Simulation summary

Calculations on a neutral Mo interstitial in TaMo2ReS8 (Pmm2) (24-atom cell) with r2SCAN (remark: doubtful) yield a total magnetic moment per cell of 0.419 μ_B and a maximum atom-resolved spin moment of 0.172 μ_B.
Calculations on a neutral In monovacancy (V_In) in ordered In0.5Ga0.5N (P-4m2) (under -0.5% of biaxial strain in the (001) plane (on the ordered crystal's own axes), 32-atom cell) with PBE yield a total magnetic moment per cell of 3 μ_B and a maximum atom-resolved spin moment of 0.227 μ_B.